DFT results

r2SCAN on HSE06 geometries predicts that C on N's site next to Zn on Al's site in wurtzite AlN [P63mc] (charge -1, spin 1/2, about C3v symmetry, nucleus: Al with 4 N at 1.89 to 1.93 Å, 2.86 Å from the atom with the most spin) (remark: the isotropic part lacks core polarization) has an isotropic hyperfine parameter a for ²⁷Al of -2.07 MHz and a ²⁷Al dipolar hyperfine coupling b (A$_{∥}$ = a$_{iso}$ + 2b) of 0.39 MHz.